Computed values

Calculations on yttrium scandium indium nitride (YSc₂In₂N₅) (R3̄m, #166) with GGA-PBEsol yield a V/N of 12.3 A^3/atom.

With AM05, we obtain for SrNbO₂Se (P4/mmm, #123) (pressure: 10 GPa) a V/N of 16.0 A^3/atom.